First-principles data

Crystal & Functional & Remark & Result \\
\hline
one yttrium atom adsorbed on a graphene sheet & transition-state theory on rev-vdW-DF2 & the same calculation in r2SCAN+rVV10 missed its lab check on barriers; assumes that the spin changes freely along the path; the prefactor is assumed, and may be tenfold off & adatom hop rate per path along the easy diffusion direction at 25 °C 3e+08 s⁻¹; adatom hop rate per path along the easy diffusion direction at 100 °C 2.8e+09 s⁻¹; adatom hop rate per path along the easy diffusion direction at 250 °C 3.8e+10 s⁻¹; adatom hop rate per path along the easy diffusion direction at 400 °C 1.7e+11 s⁻¹ \\
single Ga adatom on one-layer WS$_2$ & transition-state theory on rev-vdW-DF2 with r2SCAN+rVV10's prefactor & the same calculation in r2SCAN+rVV10 missed its lab check on barriers & adatom hop rate per path along the easy diffusion direction at 25 °C 2.5e+10 s⁻¹; adatom hop rate per path along the easy diffusion direction at 100 °C 5.7e+10 s⁻¹ \\